DFT results

[r²SCAN+rVV10] Sr2MnZrSe5 (Cmc21): stiffness coefficient c44 = 23.5 GPa, stiffness coefficient c55 = 29.0 GPa, stiffness coefficient c66 = 26.9 GPa
[DFT (r2SCAN)] orthorhombic MgZr₃O (Cmcm, #63): stiffness coefficient c44 = 61.4 GPa, stiffness coefficient c55 = 66.2 GPa, stiffness coefficient c66 = 79.3 GPa
[DFT (r2SCAN)] orthorhombic Sr₅(BO₃)₃Cl (C222₁, #20): stiffness coefficient c44 = 28.0 GPa, stiffness coefficient c55 = 18.7 GPa, stiffness coefficient c66 = 31.1 GPa
[DFT (r2SCAN)] orthorhombic La₅CoIn₂ (Pbam, #55): stiffness coefficient c11 = 41.4 GPa, stiffness coefficient c12 = 35.8 GPa, stiffness coefficient c13 = 32.7 GPa, stiffness coefficient c22 = 62.1 GPa, stiffness coefficient c23 = 33.5 GPa, stiffness coefficient c33 = 66.0 GPa
[DFT (r2SCAN)] SrNiRuSi2 (I-4m2): stiffness coefficient c11 = 213 GPa, stiffness coefficient c12 = 77.6 GPa, stiffness coefficient c13 = 52.8 GPa, stiffness coefficient c33 = 68.4 GPa, stiffness coefficient c44 = 79.7 GPa, stiffness coefficient c66 = 99.5 GPa
[DFT (r2SCAN)] monoclinic LaRuIn (C2/m, #12): stiffness coefficient c46 = 7.3 GPa
[DFT (r2SCAN)] triclinic Gd₂W₄O₁₅ (P-1, #2): stiffness coefficient c44 = 21.3 GPa, stiffness coefficient c55 = 17.4 GPa, stiffness coefficient c66 = 27.2 GPa, stiffness coefficient c14 = 1.4 GPa, stiffness coefficient c15 = 9.3 GPa, stiffness coefficient c16 = -4.3 GPa
[DFT (r2SCAN)] tetragonal ScZr₁₂Al₃ (P4/mmm, #123): stiffness coefficient c11 = 138 GPa, stiffness coefficient c12 = 74.6 GPa, stiffness coefficient c13 = 73.9 GPa, stiffness coefficient c33 = 139 GPa, stiffness coefficient c44 = 65.5 GPa, stiffness coefficient c66 = 65.4 GPa
[r²SCAN+rVV10] Lu2CdSe4 (Fd-3m): stiffness coefficient c11 = 79.7 GPa, stiffness coefficient c12 = 55.1 GPa, stiffness coefficient c44 = 28.5 GPa
[r²SCAN+rVV10] C9H10O4 (P-1): stiffness coefficient c24 = -2.1 GPa, stiffness coefficient c25 = 0.5 GPa, stiffness coefficient c26 = 3.1 GPa, stiffness coefficient c34 = -0.7 GPa, stiffness coefficient c35 = 2.4 GPa, stiffness coefficient c36 = -2.3 GPa
[DFT (r2SCAN)] monoclinic AuCrS₄ (P2/m, #10): stiffness coefficient c46 = -11.0 GPa
[DFT (r2SCAN)] LaNiRhIn2 (P4/nmm): stiffness coefficient c11 = 141 GPa, stiffness coefficient c12 = 67.6 GPa, stiffness coefficient c13 = 80.9 GPa, stiffness coefficient c33 = 129 GPa, stiffness coefficient c44 = 12.0 GPa, stiffness coefficient c66 = 29.3 GPa
[r²SCAN+rVV10] rhombohedral Ca₂AsI (R-3m, #166): stiffness coefficient c11 = 74.6 GPa, stiffness coefficient c12 = 20.4 GPa, stiffness coefficient c13 = 19.4 GPa, stiffness coefficient c33 = 55.7 GPa, stiffness coefficient c44 = 20.9 GPa, stiffness coefficient c14 = 3.2 GPa
[DFT (r2SCAN)] orthorhombic LiVO₂(TeO₃) (P2₁2₁2₁, #19): stiffness coefficient c44 = 31.7 GPa, stiffness coefficient c55 = 41.5 GPa, stiffness coefficient c66 = 30.2 GPa
[DFT (r2SCAN)] Ca5MgGa6 (Immm): stiffness coefficient c11 = 84.1 GPa, stiffness coefficient c12 = 23.5 GPa, stiffness coefficient c13 = 12.2 GPa, stiffness coefficient c22 = 92.2 GPa, stiffness coefficient c23 = 25.4 GPa, stiffness coefficient c33 = 97.0 GPa
[DFT (r2SCAN)] orthorhombic Y₆Ir₅Au (Immm, #71): stiffness coefficient c11 = 203 GPa, stiffness coefficient c12 = 102 GPa, stiffness coefficient c13 = 94.8 GPa, stiffness coefficient c22 = 176 GPa, stiffness coefficient c23 = 101 GPa, stiffness coefficient c33 = 204 GPa
[DFT (r2SCAN)] cubic NbRuZn₄ (F-43m, #216): stiffness coefficient c11 = 298 GPa, stiffness coefficient c12 = 105 GPa, stiffness coefficient c44 = 73.5 GPa
[DFT (r2SCAN)] monoclinic Na₃P₃O₆N₃H₃·H₂O (C2, #5): stiffness coefficient c46 = -1.3 GPa
[r²SCAN+U] YMnAlO5 (Pbam): stiffness coefficient c11 = 268 GPa, stiffness coefficient c12 = 119 GPa, stiffness coefficient c13 = 133 GPa, stiffness coefficient c22 = 415 GPa, stiffness coefficient c23 = 104 GPa, stiffness coefficient c33 = 395 GPa
[DFT (r2SCAN)] monoclinic Ca₃Ag₂Zn₄ (C2/m, #12): stiffness coefficient c44 = 20.0 GPa, stiffness coefficient c55 = 15.4 GPa, stiffness coefficient c66 = 20.2 GPa, stiffness coefficient c15 = -9.7 GPa, stiffness coefficient c25 = -10.5 GPa, stiffness coefficient c35 = -10.1 GPa
[r²SCAN+U] orthorhombic BaMn₂O₃ (Immm, #71): stiffness coefficient c11 = 146 GPa, stiffness coefficient c12 = 86.8 GPa, stiffness coefficient c13 = 71.3 GPa, stiffness coefficient c22 = 184 GPa, stiffness coefficient c23 = 89.1 GPa, stiffness coefficient c33 = 200 GPa
[DFT (r2SCAN)] D019 WIr₃: stiffness coefficient c11 = 680 GPa, stiffness coefficient c12 = 220 GPa, stiffness coefficient c13 = 230 GPa, stiffness coefficient c33 = 725 GPa, stiffness coefficient c44 = 178 GPa
[r²SCAN+rVV10] rock salt calcium monotelluride: stiffness coefficient c11 = 96.4 GPa, stiffness coefficient c12 = 14.2 GPa, stiffness coefficient c44 = 20.8 GPa
[DFT (r2SCAN)] brezinaite (Cr₃S₄): stiffness coefficient c44 = 59.9 GPa, stiffness coefficient c55 = 53.7 GPa, stiffness coefficient c66 = 20.6 GPa, stiffness coefficient c15 = -7.7 GPa, stiffness coefficient c25 = 10.1 GPa, stiffness coefficient c35 = 5.8 GPa